Formula, Symmetry, Case, Functional, Remark, Result
MnPdGe, #189, "Ge 3d core level, reference: germanium, in space group 227", DFT (r2SCAN), -, binding energy below the Fermi energy 28.88 eV; core-level shift (CLS) -0.48 eV; initial-state contribution to the core-level shift -0.10 eV; screening correction to the initial-state core-level shift -0.38 eV
Hf₅N₄, #166, "Hf 4f core level, reference: hafnium, in space group 194", DFT (r2SCAN), -, binding energy below the Fermi energy 14.77 eV; core-level shift (CLS) 0.57 eV; initial-state contribution to the core-level shift 0.43 eV; screening correction to the initial-state core-level shift 0.14 eV
AlB2-type zirconium diboride, #191, Zr 3d5/2 core level, hybrid DFT (HSE06), -, binding energy below the Fermi energy 178.23 eV
MAX-phase Ti₂AlN, -, "Al 2p core level, reference: aluminium, in space group 225", DFT (r2SCAN), -, binding energy below the Fermi energy 71.98 eV; core-level shift (CLS) -0.72 eV; initial-state contribution to the core-level shift -0.94 eV; screening correction to the initial-state core-level shift 0.22 eV
Nb₅Se₄, #87, "Se 3d core level, reference: 2H-NbSe2, in space group 194", DFT (r2SCAN), -, binding energy below the Fermi energy 55.18 eV; core-level shift (CLS) 2.08 eV; initial-state contribution to the core-level shift 1.95 eV; screening correction to the initial-state core-level shift 0.13 eV
VRh, #65, "Rh 3d core level, reference: rhodium, in space group 225", DFT (r2SCAN), -, binding energy below the Fermi energy 307.54 eV; core-level shift (CLS) 0.34 eV; initial-state contribution to the core-level shift 0.08 eV; screening correction to the initial-state core-level shift 0.25 eV
η-AuSn₄, #68, Sn 3d5/2 core level, hybrid DFT (HSE06), -, binding energy below the Fermi energy 482.53 eV
titanium monosulfide (TiS), #187, "Ti 2p core level, reference: titanium, in space group 194", DFT (r2SCAN), -, binding energy below the Fermi energy 454.33 eV; core-level shift (CLS) 0.53 eV; initial-state contribution to the core-level shift 0.54 eV; screening correction to the initial-state core-level shift -0.01 eV
Ru₇B₃, #186, "Ru 3d core level, reference: ruthenium, in space group 194", DFT (r2SCAN), -, binding energy below the Fermi energy 279.94 eV; core-level shift (CLS) -0.06 eV; initial-state contribution to the core-level shift -0.02 eV; screening correction to the initial-state core-level shift -0.05 eV
Sc₄O, #64, "O 1s core level, reference: IrO2, in space group 136", DFT (r2SCAN), -, binding energy below the Fermi energy 531.21 eV; core-level shift (CLS) 1.21 eV; initial-state contribution to the core-level shift 0.73 eV; screening correction to the initial-state core-level shift 0.48 eV
Ti₆Ge₅, #72, "Ti 2p core level, reference: titanium, in space group 194", DFT (r2SCAN), -, binding energy below the Fermi energy 453.85 eV; core-level shift (CLS) 0.05 eV; initial-state contribution to the core-level shift 0.08 eV; screening correction to the initial-state core-level shift -0.03 eV
SrMgSn, #62, Sr 3d5/2 core level, hybrid DFT (HSE06), "The crystal has few states at the Fermi level, so the lifted electron may raise that level in the supercell, and the energy with it. In r2SCAN such crystals' lines lay up to 0.8 eV above those with the electron taken out", binding energy below the Fermi energy 132.90 eV
zinc blende SnGe, -, "Ge 3d core level, reference: germanium, in space group 227", DFT (r2SCAN), -, binding energy below the Fermi energy 29.14 eV; core-level shift (CLS) -0.22 eV; initial-state contribution to the core-level shift 0.01 eV; screening correction to the initial-state core-level shift -0.24 eV
Na₆LiCd, #12, Cd 3d5/2 core level, hybrid DFT (HSE06), -, binding energy below the Fermi energy 402.48 eV
D019 trititanium aluminide, -, "Al 2p core level, reference: aluminium, in space group 225", DFT (r2SCAN), -, binding energy below the Fermi energy 71.27 eV; core-level shift (CLS) -1.43 eV; initial-state contribution to the core-level shift -1.66 eV; screening correction to the initial-state core-level shift 0.23 eV
CaFe₂Si₂, #139, Si 2p3/2 core level, hybrid DFT (HSE06), -, binding energy below the Fermi energy 98.39 eV
tungsten dioxide (WO₂), #136, "O 1s core level, reference: IrO2, in space group 136", DFT (r2SCAN), -, binding energy below the Fermi energy 530.85 eV; core-level shift (CLS) 0.85 eV; initial-state contribution to the core-level shift 0.34 eV; screening correction to the initial-state core-level shift 0.51 eV
BaMg₂, #194, "Mg 2p core level, reference: magnesium, in space group 194", DFT (r2SCAN), -, binding energy below the Fermi energy 49.20 eV; core-level shift (CLS) -0.30 eV; initial-state contribution to the core-level shift -0.20 eV; screening correction to the initial-state core-level shift -0.10 eV
Ir₃Sn₇, #229, "Ir 4f core level, reference: iridium, in space group 225", DFT (r2SCAN), -, binding energy below the Fermi energy 60.66 eV; core-level shift (CLS) -0.14 eV; initial-state contribution to the core-level shift -0.43 eV; screening correction to the initial-state core-level shift 0.29 eV
ScMn₂C₂, #70, "C 1s core level, reference: graphite, in space group 194", DFT (r2SCAN), -, binding energy below the Fermi energy 283.02 eV; core-level shift (CLS) -1.38 eV; initial-state contribution to the core-level shift -0.08 eV; screening correction to the initial-state core-level shift -1.30 eV
lead diselenide (PbSe₂), #140, "Se 3d core level, reference: 2H-NbSe2, in space group 194", DFT (r2SCAN), -, binding energy below the Fermi energy 54.24 eV; core-level shift (CLS) 1.14 eV; initial-state contribution to the core-level shift 0.94 eV; screening correction to the initial-state core-level shift 0.21 eV
Ni3Sn2, Pnma, "Sn 3d core level, reference: white tin, in space group 141", DFT (r2SCAN), -, binding energy below the Fermi energy 484.92 eV; core-level shift (CLS) 0.02 eV; initial-state contribution to the core-level shift -0.18 eV; screening correction to the initial-state core-level shift 0.20 eV
Ca2InN, Cmcm, "N 1s core level, reference: TiN, in space group 225", DFT (r2SCAN), -, binding energy below the Fermi energy 394.18 eV; core-level shift (CLS) -2.99 eV; initial-state contribution to the core-level shift -2.94 eV; screening correction to the initial-state core-level shift -0.05 eV
NbPt2, Immm, "Pt 4f core level, reference: platinum, in space group 225", DFT (r2SCAN), -, binding energy below the Fermi energy 71.79 eV; core-level shift (CLS) 0.72 eV; initial-state contribution to the core-level shift 0.20 eV; screening correction to the initial-state core-level shift 0.52 eV
Li₂BaMg₂Si₂, #166, Mg 2p3/2 core level, hybrid DFT (HSE06), "The crystal has few states at the Fermi level, so the lifted electron may raise that level in the supercell, and the energy with it. In r2SCAN such crystals' lines lay up to 0.8 eV above those with the electron taken out", binding energy below the Fermi energy 49.88 eV
anti-CdCl2-type diyttrium carbide, -, Y 3d5/2 core level, hybrid DFT (HSE06), -, binding energy below the Fermi energy 154.62 eV
Pt₃Al, #140, "Al 2p core level, reference: aluminium, in space group 225", DFT (r2SCAN), -, binding energy below the Fermi energy 73.00 eV; core-level shift (CLS) 0.30 eV; initial-state contribution to the core-level shift -0.28 eV; screening correction to the initial-state core-level shift 0.58 eV
Ti₃RuO₈, #71, "Ru 3d core level, reference: ruthenium, in space group 194", DFT (r2SCAN), -, binding energy below the Fermi energy 280.69 eV; core-level shift (CLS) 0.69 eV; initial-state contribution to the core-level shift 1.31 eV; screening correction to the initial-state core-level shift -0.62 eV
SrCu2Sb2, P4/nmm, "Sb 3d core level, reference: antimony, in space group 166", DFT (r2SCAN), -, binding energy below the Fermi energy 527.65 eV; core-level shift (CLS) -0.55 eV; initial-state contribution to the core-level shift -0.64 eV; screening correction to the initial-state core-level shift 0.09 eV
delta-Pd₂Al₃, #164, "Pd 3d core level, reference: palladium, in space group 225", DFT (r2SCAN), -, binding energy below the Fermi energy 337.45 eV; core-level shift (CLS) 2.37 eV; initial-state contribution to the core-level shift 1.57 eV; screening correction to the initial-state core-level shift 0.79 eV
AgMo₆Te₆, #12, "Te 3d core level, reference: NiTe2, in space group 164", DFT (r2SCAN), -, binding energy below the Fermi energy 572.25 eV; core-level shift (CLS) -0.37 eV; initial-state contribution to the core-level shift -0.88 eV; screening correction to the initial-state core-level shift 0.51 eV
famatinite Cu₃SbS₄, #121, "Cu 2p core level, reference: copper, in space group 225", DFT (r2SCAN), -, binding energy below the Fermi energy 932.35 eV; core-level shift (CLS) -0.35 eV; initial-state contribution to the core-level shift -0.81 eV; screening correction to the initial-state core-level shift 0.46 eV